First-principles data

Compound  Symmetry  Case  Theory  Remark  Result  lab value
cubic Nb4Co4Sn3Pb  P-43m  neutral vacant Nb site (Va_Nb) (site 1 of 2), 24-atom supercell  PBE+rVV10L  -  calculated widest gap near the Fermi level 0.510 eV; calculated gap between filled and empty levels 0.000 eV  -
orthorhombic Cd3Se2S(100) surface  Imm2  6.5 Å thick layer  r²SCAN  -  ionization energy 5.99 eV  -
orthorhombic TiSiGe  F222  Nb substituting for Ti (Nb_Ti) (next to 4 Ge and 6 Si), 8.33% Nb doping  PBE  -  lattice constant a 4.939 Å; lattice constant b 8.464 Å; lattice constant c 8.713 Å; mean distance from the doped site to its 10 nearest neighbours 2.759 Å; change in volume per atom 0.214 %  -
VS2  P-3m1  -  r2SCAN+D3(BJ)  -  volume 16.8 Å³/atom  -
Sn3GeO8  Immm  Bi substituting for Sn (site 2 of 2), 1 in 6  LDA  doubtful: it includes the strain energy of another functional's geometry  substitution energy 2.98 eV  -
Bi2Sb4Se3Te6  -  Sn substituting for Sb (Sn_Sb) (site 1 of 2) in a sheet, 25% Sn doping  PBE  -  lattice constant a 4.228 Å; lattice constant b 22.19 Å; height between the outermost atoms 7.255 Å; mean distance from the doped site to its 6 nearest neighbours 3.020 Å; change in area per atom -0.524 %  -
trigonal In2AlN3  P3m1  -  PBEsol  -  lattice constant a 3.377 Å; lattice constant c 8.366 Å  -
monoclinic MgCdZn2O4  Pm  neutral Cd antisite on the Mg site (Cd_Mg), 32-atom cell, chemical potentials of the pure elements  AM05  doubtful: it includes the strain energy of another functional's geometry  formation energy 3.20 eV  -
monoclinic Hf4Ti4C5  C2/m  -  SevenNet-l3i5 (machine-learned potential)  -  shear modulus (Hill average) 79.53 GPa; Young's modulus (Hill average) 205.7 GPa; highest zone-centre vibration of the computed cell 715.9 cm⁻¹; energy of mixing from Hf8C5 and Ti8C5 in the R-3m structure 44.18 meV/atom; Poisson's ratio (Hill average) 0.293; longitudinal speed of sound in a polycrystal 5.556 km/s  -
W3MoS8  Pmm2  neutral S-on-W antisite (site 2 of 3), 24-atom cell  optB88-vdW  -  calculated gap between filled and empty levels 0.135 eV  -
rhombohedral Ge3Si7  R3m  neutral vacant Si site (Va_Si) (site 4 of 7), 40-atom supercell  PBEsol  -  calculated gap between filled and empty levels 0.000 eV  -
CsCl-type RbCl(110) surface  -  13.7 Å thick layer  PBE+D3(BJ)  -  ionization energy 5.47 eV  -
2H-WS2  -  Br substituting for S (Br_S), doped at 1 in 16, biaxially strained by +2.4% in the (0001) plane  r2SCAN+rVV10  doubtful: it includes the strain energy of another functional's geometry  substitution energy 1.94 eV  -
orthorhombic Al4PAs3  Pmm2  -  PBE  doubtful  hole mass (harmonic mean over directions) 0.259 m_e  -
hexagonal AgCl(10-10) surface  P63mc  3.6 Å thick layer  RPBE+D3  -  ionization energy 5.25 eV  AgCl (Fm-3m): ionisation energy = 6 eV (photoemission threshold)
Au2In3Sn  R3m  (11-20) surface, 9.3 Å film  PBEsol  -  work function 4.36 eV  -